First-principles data

When Ba2TiPbO6 (space group Fm-3m) is calculated with PBE, the mean electron mass is 0.38 m_e.

When CuPt-ordered In0.5Al0.5P (space group No. 160) (ε_biax = -3.6% in the (0001) plane) is calculated with PBEsol, the mean electron mass is 0.30 m_e.

When monoclinic V2ZnO6 (space group No. 5) (uniaxial [001] strain of +1.5%) is calculated with PBE, the mean electron mass is 3.18 m_e.

When 3R-MoS2 (space group No. 160) (uniaxial [11-20] strain of +1.6%) is calculated with LDA (remark: doubtful), the mean electron mass is 0.63 m_e. In the lab, MoS2 (P63/mmc) shows an electron mass of 0.85 m_e (approximate, electron-doped surface layer, density of order 1e13 cm-2, ARPES).

When trigonal Ge2SbScTe5 (space group No. 156) (uniaxial [1-100] strain of +2%) is calculated with GLLB-SC, the mean electron mass is 0.18 m_e.

When monoclinic Al2GaInSe6 (space group No. 6) is calculated with PBEsol, the mean electron mass is 0.20 m_e.

When orthorhombic AlGa6Sb7 (space group No. 44) (at 6 gigapascals) is calculated with r2SCAN (remark: doubtful), the mean electron mass is 0.14 m_e.

We ran PBEsol on trigonal NaK3Se2O6 (space group No. 147) and found that its mean electron mass is 1.36 m_e.